First-principles data

## (001) Y₂Ge surface (space group Pnma)
r²SCAN+rVV10 results
E_surf: 1.23 J/m2

## (210) HfMoSi surface (space group Pnma)
r²SCAN+rVV10 results
E_surf: 2.58 J/m2

## (112) Sr₂RuTaO₆ surface (space group P2₁/c)
r²SCAN results
E_surf: 1.43 J/m2

## K2NaMoF6 (space group Fm-3m), (110) surface
r²SCAN+U results
E_surf: 0.48 J/m2

## (103̄) RbBiSiS₄ surface (space group P2₁/c)
r²SCAN results
remark: perhaps lowered by a distortion
E_surf: 0.19 J/m2

## (301) Nb₅Si₃ surface (space group I4/mcm)
r²SCAN results
E_surf: 2.52 J/m2

## K3BAs2 (space group C2/c), (001) surface
r²SCAN results
E_surf: 0.27 J/m2

## (0001) CdTi₃N₂ surface (space group P6₃/mmc)
r²SCAN results
E_surf: 1.64 J/m2

## (103) In₂TeS₂ surface (space group I4₁md)
r²SCAN+rVV10 results
E_surf: 0.61 J/m2

## Zn2TeS (space group I-42d), (103) surface
r²SCAN+rVV10 results
E_surf: 0.65 J/m2

## (101) Li₅MgIn₂ surface (space group I4/mmm)
r²SCAN results
E_surf: 0.61 J/m2

## (105) Y₃Sb₂Te surface (space group Immm)
r²SCAN+rVV10 results
E_surf: 0.84 J/m2

## (0001) NaBC surface (space group P6₃/mmc)
r²SCAN results
E_surf: 0.86 J/m2

## (100) La₃As₂O surface (space group Pnma)
r²SCAN+rVV10 results
E_surf: 1.08 J/m2

## (100) Ti₃AlO surface (space group Pm3̄m)
r²SCAN results
E_surf: 1.46 J/m2

## (110) Cu3Au-type HfIr₃ surface
r²SCAN results
E_surf: 2.96 J/m2

## (103) YZr₂N₂ surface (space group Immm)
r²SCAN results
E_surf: 1.38 J/m2

## (012) Nb₈Fe surface (space group Fmmm)
r²SCAN+rVV10 results
E_surf: 2.75 J/m2

## (0001) Fe₃Pt surface (space group P6₃/mmc)
r²SCAN results
E_surf: 1.93 J/m2

## (111̄) InGa₂Sb₃ surface (space group Cc)
r²SCAN+rVV10 results
E_surf: 0.69 J/m2

## TlFeBr3 (space group Pnma), (110) surface
r²SCAN+rVV10 results
E_surf: 0.32 J/m2

## TiO (space group Fm-3m), (100) surface
GGA-PBEsol results
E_surf: 0.83 J/m2

## (11̄0) K₂Te₃O₇ surface (space group P1̄)
r²SCAN results
E_surf: 0.26 J/m2

## (001) Ca₂HfO₄ surface (space group P4₂/ncm)
r²SCAN results
E_surf: 1.11 J/m2

## Fe2Co3Ge (space group P-3m1), (0001) surface
r²SCAN results
E_surf: 2.18 J/m2

## (101̄) Ga₃AsTeSe₂ surface (space group Cm)
r²SCAN+rVV10 results
E_surf: 0.60 J/m2

## (101) Sr₄Cu₂O₇ surface (space group P2₁/c)
r²SCAN+rVV10 results
E_surf: 1.10 J/m2

## (101) Pd₂Zn surface (space group Pnma)
r²SCAN results
E_surf: 1.57 J/m2

## (010) TlICl₄ surface (space group Fddd)
r²SCAN results
E_surf: 0.07 J/m2

## (100) GaAs surface
r²SCAN+rVV10 results
E_surf: 1.11 J/m2
expt.: GaAs (F-43m): surface energy 0.73 J/m² (single crystal, (110) face, indentation bend fracture)

## (210) LiTl₅O₈ surface (space group F4̄3m)
r²SCAN results
E_surf: 0.72 J/m2

## (100) GeTeS surface (space group P2₁/c)
r²SCAN+rVV10 results
E_surf: 0.15 J/m2